First-principles data

Within transition-state theory on r2SCAN+rVV10, (cyclopentadienyl)tris(dimethylamido)hafnium adsorbed on a full inhibitor layer of trimethoxy(phenyl)silane (bound by SiPh(OMe)3 + H* → SiC8H11O2* + CH4O; 2.1 per nm²), less one molecule per cell, on a-SiO$_{2}$ with a surface OH coverage of 4.1 per nm² (1.45 nm² cell) (remark: not checked against measurements; one patch of a glass that a learned potential made; the reference layer relaxed to a lower form; the slab has a lower form; with estimated vibrations) is found to have an Arrhenius E$_{a}$ for molecular desorption at 250 °C of 0.97 eV, a log10 of the pre-exponential factor for molecular desorption in s⁻¹ at 250 °C of 19.1, a common logarithm of k$_{des}$ in s⁻¹ for the molecularly adsorbed species leaving intact at 150 °C of 7.5, a common logarithm of k$_{des}$ in s⁻¹ for the molecularly adsorbed species leaving intact at 250 °C of 9.7 and a common logarithm of k$_{des}$ in s⁻¹ for the molecularly adsorbed species leaving intact at 350 °C of 11.2.
A Zn atom (neighbours O at 1.86, 1.90 and 2.11 Å; nearest metal Ga at 2.75 Å; 2.11 Å from the defect) at an O vacancy (charge +1; the missing O was bonded to 2 Ga and 1 Zn; nearest metals Ga at 1.8 Å, Ga at 1.8 Å, Zn at 2.1 Å, Zn at 2.9 Å and Zn at 3.6 Å) in a-InGaZnO$_{4}$ (low density, 5.24 g/cc) was studied in LAK on r2SCAN geometries (remark: a learned potential made the glass; the structure isn't a minimum in HSE06; this form is never the stable one in HSE06), where its N$_{s}$↑ − N$_{s}$↓ in the atom's PAW sphere equals 0.003 electrons, its p component of the local spin magnetization in the PAW sphere equals 0.024 electrons and its n$_{d}$↑ − n$_{d}$↓ in the atom's PAW sphere equals 0.025 electrons.
the reaction 1/2 IrAl(s) + Al(CH3)3(g) → 1/2 IrAl3(s) + 3/4 C(s) + 9/4 CH4(g) was studied in RPBE//rev-vdW-DF2 (remark: this method missed its lab check, putting depositions too far uphill), where its ΔE$_{elec}$ of reaction equals -1.53 eV, its Gibbs free energy of reaction at 200 °C and 1 bar partial pressure of each gas equals -1.87 eV, its Gibbs free energy of reaction at 300 °C and 1 bar partial pressure of each gas equals -1.95 eV and its Gibbs free energy of reaction at 400 °C and 1 bar partial pressure of each gas equals -2.02 eV.
H_i in a-In-Ga-Zn-O (In:Ga:Zn = 3:2:1) (charge -1, with H bonded to In at 1.85 Å, In at 1.89 Å, and 2.43 Å from the nearest O) was studied in DFT-r2SCAN (remark: a learned potential made the glass; this method's wavenumbers just missed their lab check), where its maximum harmonic vibrational wavenumber of H equals 1538 cm^-1 and its Bader charge of H equals -0.45 e.